{"formula": "Mg₃CdHgSeTe₄", "sg": "P1, triclinic", "xc": "r²SCAN", "average distance from Mg to its 4 nearest neighbors [Å]": 2.741}
{"formula": "Mg₅ZnGe₃O₁₂", "sg": "P1, triclinic", "xc": "r²SCAN", "average distance from Mg to its 4 nearest neighbors [Å]": 1.954}